Simulation summary

Formula  Space group  System  Theory  Remark  Result
rhombohedral InGaZnO4 (R3m) with Ta substituting for 11.1% of the Zn (1.4×10²¹ dopants per cm³)  -  Ga/Zn layer-ordered crystal, periodic neutral dopants on C_s sites, pristine r2SCAN cell, no SOC  LAK on r2SCAN geometries  not checked against measurements; another form is close in energy, and other methods may prefer it  change in VBM energy due to doping, with the host atom cores as reference -0.202 eV; spectral weight retained by the valence band edge 65 %; Ta-projected weight of the valence-band edge 0.3 %; minority-spin VBM minus majority-spin VBM 0.003 eV; doping-induced conduction band edge shift (aligned at the host cores) -0.058 eV; unfolded spectral weight of the conduction band minimum 99 %
isolated Pt adatom on Mo(110) under 1.5% biaxial tensile strain  -  -  r2SCAN+rVV10  -  d_min(adatom–Mo) at the lowest-energy adsorption site 2.52 Å; vertical distance above the outermost atom of the clean surface, at the minimum-energy site 1.85 Å; Bader charge at the preferred adsorption site -0.83 e; adatom local spin magnetic moment, magnitude, by Hirshfeld analysis at the energetically most favourable site 0.00 Bohr magnetons
gaseous SnMe3(dmae)  -  name: (2-dimethylaminoethoxo)trimethyltin  G0W0@ωB97X-D3(BJ)//ωB97X-D3(BJ)  not checked against measurements  electron binding energy of occupied level 8, numbered downward from the highest with degenerate levels taken together 13.3 eV; electron binding energy of occupied level 9, numbered downward from the highest with degenerate levels taken together 13.5 eV; electron binding energy of occupied level 10, numbered downward from the highest with degenerate levels taken together 13.9 eV; electron binding energy of occupied level 11, numbered downward from the highest with degenerate levels taken together 14.2 eV; electron binding energy of occupied level 12, numbered downward from the highest with degenerate levels taken together 14.4 eV; electron binding energy of occupied level 13, numbered downward from the highest with degenerate levels taken together 14.7 eV
wurtzite GaN  -  complex of a substitutional silicon impurity at the gallium site and a substitutional aluminum impurity at the gallium site (SiGa–AlGa), defect charge +1, Cs point symmetry  RPBE at r2SCAN's lattice  further local modes may be missing  mean separation of the defect's silicon atom from 4 neighbouring nitrogen atoms 1.783 Å; mean separation of the defect's aluminum atom from 4 neighbouring nitrogen atoms 1.900 Å
amorphous InGaO_x (In/Ga = 2/1)  -  O atom (bonded to 3 In at 2.08 to 2.20 Å), pristine, quenched model 6  LAK on r2SCAN geometries  such values missed their lab check; a learned potential made the glass  ¹⁷O quadrupole coupling constant (C_Q) 3.90 MHz
shorted metal-ferroelectric-metal structure of Pca2_1 Hf0.5Zr0.5O2(001) with W(110) as top and bottom electrodes  -  8 cation monolayers of ordered alloy, misfit taken up by straining the bcc W, abrupt interfaces, no domain walls, 1/2 ML of N added at the top interface (ML = one per outermost cation), downward polarization referred to cubic fluorite  r2SCAN+rVV10  not checked against measurements  normal component of the electric field within the film (negative if directed against the polarisation) 1.8 MV/cm
ferroelectric Pca2_1 HfO2(001) film sandwiched between N-terminated TaN(111) electrodes under short-circuit conditions  -  single-domain slab with 8 cation planes, rock-salt-structured TaN strained to match it, abrupt contacts, P = 0 for cubic fluorite  TASK on r2SCAN+rVV10 geometries  not checked against measurements; an electrode reconstructed  normal component of the electric field within the film (negative if directed against the polarisation) 12.8 MV/cm
ZrO2(s)  P21/c  etch reaction ZrO2(s) + 4 CH3COOH(g) → Zr(CH3COO)4(g) + 2 H2O(g)  r2SCAN+rVV10  -  ΔE_rxn per atom removed (overall reaction) 0.23 eV
amorphous InGaO_x (In/Ga = 1/2)  -  Ga atom (neighbours O at 1.79, 1.87, 1.99 and 2.24 Å; H at 1.63 Å; nearest metal Ga at 2.80 Å; 1.63 Å from the defect) at an O vacancy holding one H (charge +1; as H on metal; the missing O was bonded to 3 Ga; nearest metals Ga at 1.7 Å, Ga at 1.9 Å, Ga at 2.2 Å, In at 3.2 Å and Ga at 3.7 Å)  HSE06 on r2SCAN geometries  such values missed their lab check; a learned potential made the glass; includes a lasting rearrangement of the glass; the sign means little, as η is near 1  ⁷¹Ga QCC (C_Q) 21.1 MHz; electric field gradient asymmetry parameter 0.91
bare Au(111)  -  ordered monolayer of the phosphonic acid C6H7O3P (R-PO(OH)2 → RPO3* + H2, R = phenyl), 3.92 molecules per nm², 2 per cell  r2SCAN+rVV10 on rev-vdW-DF2 geometries  this kind of calculation missed its lab check; such changes were mostly too negative; without the herringbone reconstruction  ΔWF upon coating 0.05 eV
quartz (SiO2)  P3221  complex of a substitutional zirconium impurity at the silicon site and a substitutional sulfur impurity at the oxygen site (ZrSi–SO), charge -1, spin 1/2, about C1 symmetry, nucleus: O with 1 Si at 1.58 Å and 1 Zr at 1.99 Å, 1.99 Å from the atom with the most spin  r2SCAN on HSE06 geometries  in a test radical the isotropic part was over 25% off the all-electron value  isotropic part of the ¹⁷O hyperfine tensor -0.51 MHz; A_dip(¹⁷O) (A∥ = A_iso + 2A_dip) -3.59 MHz
the first intermediate in the aqueous cleavage of the Si-N bond of Si(NH2)3-NH2 (a cluster model of silicon nitride) by H3PO4  -  4 further explicit waters, etchant at 1 mol/L, associative path; at this point: adduct  ωB97M-V/SMD//B3LYP-D4  -  Si–N(leaving group) Wiberg bond index 0.84; partial charge on the central Si from IAO population analysis 1.73 e; IAO charge on the leaving N -1.04 e; WBI(Si–O, new bond) 0.44
diamond cubic Si  -  complex of manganese in an interstitial position and a gold substitutional (Mn_i–Au_Si), spin-polarized, total moment 3 μB at charge state +1 and 4 μB at charge state 0  HSE06  may be a broken-symmetry spin state  (+/0) thermodynamic transition level above the valence band edge 0.46 eV; (+/0) thermodynamic transition level below the conduction band edge 0.68 eV
amorphous Ga-Zn oxide (Ga:Zn = 2:1)  -  O atom (bonded to 2 Ga and 1 Zn; 3.59 Å from the defect) at an O vacancy (charge 0; the missing O was bonded to 2 Ga and 1 Zn; nearest metals Ga at 1.6 Å, Zn at 1.8 Å, Ga at 2.3 Å, Ga at 2.5 Å and Zn at 3.4 Å)  HSE06 on r2SCAN geometries  such values missed their lab check; a learned potential made the glass  ¹⁷O quadrupole coupling constant (C_Q) 5.68 MHz
gaseous YCl3(SMe2)  -  name: trichloro(dimethyl sulfide)yttrium  binary-encounter-Bethe (BEB) theory on G0W0 levels//ωB97X-D3(BJ)  not checked against measurements  maximum total electron ionization cross section σ_max 24.5 Å²; electron energy at the ionization cross section maximum 68 eV
CaF2 surface with (111) orientation  -  reaction Ca(CO)* + CO(g) → Ca(CO)2* at a top Ca atom (originally bonded to 7 F), 1.52 nm² surface cell  r2SCAN+rVV10  not checked against measurements; a state may be metastable  ligand uptake energy (negative = exothermic) 2.69 eV
gas-phase ligand-exchange intermediate (reactants YCl3 + AlI3, products YCl2I + AlClI2)  -  spin multiplicity 1, containing both the breaking and the forming bonds  ωB97M-V//ωB97X-D3(BJ)  not checked against measurements  enthalpy change from the free reactants at 298 K -158.8 kJ/mol
decomposition of surface-bound CH2CCH to surface-bound CHCCH and hydrogen adatom on Rh(100)  -  -  rev-vdW-DF2  not checked against measurements  ΔE_rxn (species adsorbed separately) 0.21 eV
surface reaction CH3CH2I_ads → CH2CH2I_ads + H_ads on Ru(0001) with 5.9 × 10¹⁴ cm⁻² of preadsorbed Cl  -  surface cell area 1.02 nm²  optB88-vdW//rev-vdW-DF2  the same calculation in rev-vdW-DF2 missed its lab check on clean surfaces' barriers; the barrier may be too high, as the path starts above the reactants' lowest state; the clean surface's value is doubtful  E_TS(covered) − E_TS(clean), both relative to the gas phase 1.25 eV
a-InGaZnO4 model prepared by cooling at 3 K/ps  -  In atom (bonded to 5 O; to 6 O without the defect; 3.98 Å from the defect) at an O vacancy with one H 4.4 Å away (charge +1; as H on metal; the missing O was bonded to 2 Ga and 1 Zn; the metals nearest to the vacant site are Ga at 1.8 Å, Ga at 2.0 Å, Zn at 2.7 Å, Zn at 2.9 Å and Zn at 3.2 Å)  HSE06 on r2SCAN geometries  such values missed their lab check, which had only other elements; a learned potential made the glass  nuclear quadrupole interaction constant C_Q(¹¹⁵In) -437 MHz
a-HfO2 (6.7 F/nm²)  -  surface Hf atom (bonded to 3 O and 3 F, and to N of the adsorbate; 2.6 Å below the adsorbate-free surface's top heavy atom) beside intact adsorbed HfCp(NMe2)3, areal coverage of 0.84 per square nanometer  r2SCAN ΔSCF on r2SCAN+rVV10 geometries  its lab check passed, but had no case like this; one small patch, and a learned potential made the glass; the surface is metastable, as it has a lower form; its calibration, in a metal, may not carry over; less sure for a transition metal in a compound  Hf 4f7/2 core-level binding energy (CLBE, from the surface's pre-adsorption vacuum level, aligned to one measured peak) 22.55 eV
sapphire (Al2O3)  -  complex of a substitutional magnesium impurity at the aluminum site and a substitutional gallium impurity at the aluminum site (MgAl–GaAl), charge 0, spin 1/2, about C1 symmetry, nucleus: O with 2 Al at 1.84 to 1.95 Å and 1 Mg at 2.02 Å, with the most spin  HSE06  -  net p-electron spin within the atom's projector augmented-wave sphere 0.586 electrons
otherwise H-covered diamond(110)  -  reaction BH2* → BH* + H* (decomposition of an adsorbed fragment; the group's H moves to a surface C atom that is bonded to its site) at two bonded surface atoms (C-BH2 and bare C), 1.07 nm² supercell  HSE06-D3(BJ)//r2SCAN+rVV10 with a ωB97M-V cluster correction  r2SCAN+rVV10 missed its lab check on barriers; other bonds change too; the surface rearranged as it relaxed  reaction barrier 1.36 eV; E_a,rev 1.17 eV
bare tetragonal SrTiO3(001), TiO2-ended  -  ordered monolayer of the sulfonic acid C6H6O3S (R-SO3H → RSO3* + H*, R = phenyl, H* on a surface anion), molecules packed at 4.95 per nm², 3 to a cell  r2SCAN+rVV10 on rev-vdW-DF2 geometries  this kind of calculation missed its lab check; such changes were mostly too negative  coating-induced work function change Δφ from the vacuum level shift under flat-band conditions -0.80 eV
second transition state in the aqueous oxidation of the Si-C bond of SiF3-CH2SiH3 (a cluster model of SiC or SiCO) by H2SO5  -  3 further explicit waters, etchant at 1 mol/L, its parts already together, multistep oxidation; at this point: C-O forms, Si-C breaks, O-O breaks and H transfer  B3LYP-D4/C-PCM  -  r(Si–C_leaving) 2.034 Å; imaginary frequency magnitude 520 cm⁻¹
amorphous InZnO_x (In/Zn = 2/1)  -  nearest metal to an H on metal at an O vacancy holding one H (charge -1; with two electrons trapped on metals)  HSE06 on r2SCAN geometries  such values missed their lab check, which had only other elements; a learned potential made the glass; most sites may ionize in a larger cell; some sites aren't minima in HSE06; some sites include a lasting rearrangement of the glass; most sites are probably less stable than at charge +1  mean absolute nuclear quadrupole coupling constant C_Q of indium-115 across 12 sites where that atom is indium 274 MHz; unsigned quadrupolar coupling C_Q of the ¹¹⁵In nucleus, lowest value among 12 sites where the species is In 100 MHz; ¹¹⁵In nuclear quadrupole coupling constant C_Q (absolute value, maximum over 12 indium sites) 463 MHz; ¹¹⁵In NQCC (C_Q) magnitude scatter (1σ, N = 12 In sites) 116 MHz; size of the quadrupole coupling C_Q of ¹¹⁵In, mean over the 7 sites where it's bonded to 4 O and 1 H 273 MHz; size of the quadrupole coupling C_Q of ¹¹⁵In, mean over the 4 sites where it's bonded to 5 O and 1 H 255 MHz
near-interface Ga dangling bond (three N neighbours) with an extra Br, Si3N4 on polar-face GaN  -  0.6 Å deep in GaN, interface 1, Ga-face (0001) GaN/Si3N4  HISS  one site in one model; shallow levels aren't counted; a lower structure may be missing; the passivant also bonds to other atoms; the carrier is trapped on other atoms nearby  charge state with minimum formation energy at the GaN VBM 1 e; stable charge q at the GaN conduction-band edge Fermi level position 0.00 e
chlorine incorporated in place of oxygen in an amorphous oxide of In, Ga and Zn in the atomic ratio 3:2:1  -  in place of O that had bonds to Ga (1.89 Å), Zn (1.94 Å) and In (2.18 and 2.49 Å), n-type limit (E_F at CBM), ½Cl2 and ½O2 reservoirs  HISS  a learned potential made the glass; not checked against measurements; one site in one model; includes a lasting rearrangement of the glass  defect formation energy, q = +1 2.45 eV
C in fcc Ir (at the Σ3 (111)[1-10] coherent twin STGB)  -  solute coverage of 1.3 nm⁻²  RPBE  the same calculation in r2SCAN missed its lab check; the solute's site lies off the boundary plane  E_seg at the most stable site (reference: most stable site in bulk Ir, negative = bound) 0.01 eV
vacuum-separated ZrO2 (001) slab containing 6 cation planes and constructed from the non-centrosymmetric orthorhombic structure (space group Pca2_1)  -  P along [001], 1×2 supercell, 2 each of OH⁻ on the (+) polar surface and H⁺ on the (−) polar surface, Zr-site doping with 2 La plus 1 O vacancy per 53 Å² supercell, La in cation layer 1 counted from the (−) surface  r2SCAN on r2SCAN+rVV10 geometries  not checked against measurements; sensitive to the arrangement of H  Δ[E_vac(+P face) − E_vac(−P face)] on doping 0.46 eV
the reaction HfH(cyclo[CCHCHCHCH])(NH)* → HfH(cyclo[CCHCHCHCH])* + NH* on Hf/N-terminated HfN(100)  -  -  r2SCAN+rVV10//rev-vdW-DF2  the same calculation in rev-vdW-DF2 missed its lab check  activation energy (E_a) relative to the adsorbed reactant state 2.20 eV
near-interface oxygen vacancy in a-HfO2/a-Al2O3  -  z = 1.9 Å into a-Al2O3 (z = 0 at interface 1), bonding neighbors: 3 Al  r²SCAN  one site in one model; a metastable level in HSE06; not converged with the cell's size; a lower structure may be missing; the same calculation in HSE06 missed its lab check  Fermi level above the amorphous HfO2 VBM at which charge states +2 and +1 have equal formation energy 3.45 eV